DFT results

Formula & Symmetry & System & Theory & Remark & Result \\
\hline
SrPdF4 & I4/mcm, No. 140 & p-type carriers & r2SCAN+SOC & The undoped crystal's own electrons and holes change the coefficient by 10 μV/K or more up to 10¹⁸ per cm³ at 900 K, and the second set's often at heavier doping and lower temperature too. Those values hang on the gap, and on giving electrons and holes the same relaxation time. r2SCAN usually makes a gap too narrow. HSE06 gives these bands a gap of 3.58 eV; The holes are so heavy that they may hop rather than move in bands, which the calculation assumes & Seebeck coefficient (1e+18 cm⁻³ doping, 600 K) 841 μV/K; Seebeck coefficient (1e+19 cm⁻³ doping, 600 K) 642 μV/K; Seebeck coefficient (1e+20 cm⁻³ doping, 600 K) 444 μV/K; Seebeck coefficient (1e+21 cm⁻³ doping, 600 K) 242 μV/K \\
BaAsS3 & P21/c, No. 14 & electron transport & r2SCAN+SOC & - & Seebeck coefficient (1e+18 cm⁻³ doping, 600 K) -749 μV/K; Seebeck coefficient (1e+19 cm⁻³ doping, 600 K) -550 μV/K; Seebeck coefficient (1e+20 cm⁻³ doping, 600 K) -352 μV/K; Seebeck coefficient (1e+21 cm⁻³ doping, 600 K) -152 μV/K \\
cubic perovskite CsCdF3 & Pm-3m & electrons & HSE06+SOC & - & Seebeck coefficient (1e+18 cm⁻³ doping, 600 K) -472 μV/K; Seebeck coefficient (1e+19 cm⁻³ doping, 600 K) -277 μV/K; Seebeck coefficient (1e+20 cm⁻³ doping, 600 K) -108 μV/K \\
CdZnS2 & Pna21, No. 33 & electron transport & HSE06+SOC & - & Seebeck coefficient (1e+18 cm⁻³ doping, 600 K) -372 μV/K; Seebeck coefficient (1e+19 cm⁻³ doping, 600 K) -185 μV/K; Seebeck coefficient (1e+20 cm⁻³ doping, 600 K) -58 μV/K \\